DFT results

compound & symmetry & theory & result \\
\hline
NaOsSiO6 & P312 & r2SCAN & volume 11.8 Å^3/atom \\
AlVO4 & C2/m & r2SCAN & shear modulus G 87 GPa; elastic modulus 225 GPa \\
CeRe4Al2 & Cmmm & PBE & net magnetization 0.00 Bohr magnetons per atom \\
LiYGa & P-62m & PBE & net magnetization 0.00 Bohr magnetons per atom \\
Mn2Mo2O7F2 & P2/m & r2SCAN+U & largest atom-resolved magnetic moment 4.14 μB; magnetisation μ_0M 0.00 T; energy advantage of parallel spin alignment over the best alternative arrangement -6 meV per magnetic atom \\
Ti11Ag6 & I4/mmm & r2SCAN & volume 17.1 Å^3/atom \\
MnFe6ZnC & I-4m2 & r2SCAN & calculated density 7.49 g/cc; decomposition energy ΔE_d (compound minus competing phases) 119 meV per atom; atomisation energy per atom 4.39 eV/atom; density of states at the Fermi energy 0.43 per eV per atom \\
Zn(ClO4)2 & R-3 & r2SCAN+rVV10 & shear modulus G 21 GPa; elastic modulus 48 GPa \\